DFT results

Within DFT-PBEsol, stannite Cu2HgSiTe4 (under biaxial strain of +3% in the (110) plane) (remark: without LO-TO splitting) is found to have a highest optical phonon frequency at Γ of 331 1/cm. Within DFT-r2SCAN, HgZn4S4Se (No. 160) (remark: without LO-TO splitting) is found to have a highest optical phonon frequency at Γ of 336 1/cm.